Simulation summary

crystal	space group	case	method	height above the unrelaxed terrace [Å]	shortest W-Ir distance [Å]
Ir	Fm-3m	solute W on the (111) surface, unreconstructed, with the B step (close-packed, with a triangular microfacet), on the vicinal (332) surface with terraces 12.5 Å wide, one W per 8.1 Å of step, with W as an adatom on the terrace, in an fcc hollow	PBEsol	1.73	2.35